With hybrid DFT (HSE06), we obtain for Ir substituting for Zn ($\mathrm{Ir_{Zn}}$) in B4 ZnO (charge +1, spin 1, about Cs symmetry, nucleus: Zn with 4 O at 1.96 to 1.97 Å, 3.43 Å from the atom with the most spin, mean of 2 alike) (remark: the isotropic part lacks core polarization) a smallest-magnitude principal value of the ⁶⁷Zn hyperfine tensor of 1.57 MHz, a principal component of A(⁶⁷Zn) with the second-largest absolute value of 2.28 MHz and a principal component of A(⁶⁷Zn) with the largest absolute value of 3.09 MHz.
With hybrid DFT (HSE06), we obtain for N on O's site next to Zn on Al's site in alpha-Al2O3 (R-3c) (charge +1, spin 1/2, about C1 symmetry, nucleus: Zn with 4 O at 1.84 to 2.01 Å and 1 N at 2.22 Å, part of the defect, 2.22 Å from the atom with the most spin) (remark: this charge is never the stable one; the isotropic part lacks core polarization) a smallest-magnitude principal value of the ⁶⁷Zn hyperfine tensor of -11.9 MHz, a principal component of A(⁶⁷Zn) with the second-largest absolute value of -14.9 MHz and a principal component of A(⁶⁷Zn) with the largest absolute value of -22.4 MHz.
With hybrid DFT (HSE06), we obtain for Zn substituting for Y ($\mathrm{Zn_{Y}}$) in cubic Y$_{2}$O$_{3}$ (Ia$\bar{3}$) (charge +2, spin 3/2, on the Y site with 6 O at a mean 2.28 Å, about C3 symmetry, nucleus: Zn with 3 O at 1.94 Å, part of the defect, 2.91 Å from the atom with the most spin) (remark: a lower, rearranged state exists; the ground state is unsure; the isotropic part lacks core polarization) a smallest-magnitude principal value of the ⁶⁷Zn hyperfine tensor of -5.59 MHz, a principal component of A(⁶⁷Zn) with the second-largest absolute value of -5.93 MHz and a principal component of A(⁶⁷Zn) with the largest absolute value of -5.93 MHz.
With hybrid DFT (HSE06), we obtain for the W-Zn pair ($\mathrm{W_{In}}$–$\mathrm{Zn_{Ga}}$) in InGaZnO$_{4}$ (P2/m) (Ga and Zn ordered in rows, charge +1, spin 1/2, on the In site with 6 O at a mean 2.19 Å, about C1 symmetry, nucleus: Zn with 4 O at 1.96 to 2.04 Å, 3.61 Å from the atom with the most spin) (remark: the isotropic part lacks core polarization) a smallest-magnitude principal value of the ⁶⁷Zn hyperfine tensor of 4.83 MHz, a principal component of A(⁶⁷Zn) with the second-largest absolute value of 4.86 MHz and a principal component of A(⁶⁷Zn) with the largest absolute value of 5.72 MHz.